Computed values

[r2SCAN+SOC] Rb2LiCrI6(10-10) surface [P-3m1, #164], 6.8 Å thick film: E_vac − E_CBM = 4.1 eV
[hybrid DFT (HSE06)] LiBaGaP2(0 0 1) surface [C2/m, #12], 8.3 Å thick film: E_vac − E_CBM = 2.0 eV
[DFT (LDA)] CdZn3S4 [R3m], (11-20) surface, 5.8 Å film: E_vac − E_CBM = 4.0 eV
[DFT-PBEsol] AIS (AgInS2) [Pna21, #33], (1 0 0)-oriented surface, 3.5 Å thick film: E_vac − E_CBM = 3.8 eV